r2SCAN predicts that orthorhombic V13Pd3 [Amm2] has an average Bader volume per V atom of 12.4 Å3 and an average Bader volume per Pd atom of 18.8 Å3. r2SCAN+rVV10 gives orthorhombic Ba3CeSe7 [Imm2] an average Bader volume per Ba atom of 27.2 Å3, an average Bader volume per Ce atom of 19.1 Å3 and an average Bader volume per Se atom of 34.1 Å3. r2SCAN+rVV10 gives monoclinic CH3NH3InI3 [Pm] an average Bader volume per N atom of 13.2 Å3, an average Bader volume per H atom of 5.3 Å3, an average Bader volume per In atom of 21.8 Å3, an average Bader volume per C atom of 10.3 Å3 and an average Bader volume per I atom of 49.4 Å3. r2SCAN predicts that Sc4InS2 [Cmcm] has an average Bader volume per Sc atom of 13.6 Å3, an average Bader volume per In atom of 39.2 Å3 and an average Bader volume per S atom of 25.3 Å3.